[PBE+rVV10L] NbTaBiGe2Sb (Imm2, No. 44): DOS within ~0.4 eV of EF = 0.305 states/eV per atom